Simulation summary

When BaCa$_2$MgSi$_2$O$_8$ [P$\bar{3}$] is calculated with a photodiode's simulation (drift-diffusion, with HSE06's gap and AMSET on r2SCAN's bands), the bandwidth-efficiency product is 0.00 GHz and the quantum efficiency at 193 nm is 0.00 %.
When wurtsalt ZnZrN2 [P3m1] is calculated with a photodiode's simulation (drift-diffusion, with HSE06's gap and AMSET on r2SCAN's bands), the bandwidth-efficiency product is 0.00 GHz and the quantum efficiency at 430 nm is 0.00 %.
We ran a photodiode's simulation (drift-diffusion, with HSE06's gap and AMSET on r2SCAN's bands) on BaZn(BO$_3$)F [P$\bar{6}$] and found that its bandwidth-efficiency product is 0.00 GHz and its quantum efficiency at 430 nm is 0.00 %.
We ran a photodiode's simulation (drift-diffusion, with HSE06's gap and AMSET on r2SCAN's bands) on CaAl$_2$O$_4$ [P2$_1$/m] and found that its bandwidth-efficiency product is 0.00 GHz and its quantum efficiency at 193 nm is 0.00 %.